Simulation summary

r²SCAN+rVV10 gives a surface W atom (bonded to 10 W, and to F of the adsorbate; level with the adsorbate-free surface's top heavy atom; one of 4 alike) beside the adsorbed product of the step MoF6 → MoF5* + F* on adsorbate-free W (110) facet (adsorbate coverage of 0.88 per nm²) (remark: the product may have lower forms) a smallest bond length d(W–W) of 2.70 Å, a length of the longest tungsten–tungsten bond of 3.31 Å and a length of the W-F bond to the adsorbed species of 2.09 Å.